Computed values

Crystal; Symmetry; Functional; Remark; Excess enthalpy over a mechanical mixture of Imm2 LaFeCuAl5 and Imm2 LaMoCuAl5 [meV atom⁻¹]
La2FeMoCu2Al10; C2; HSE06; doubtful: it includes the strain energy of another functional's geometry; -42.38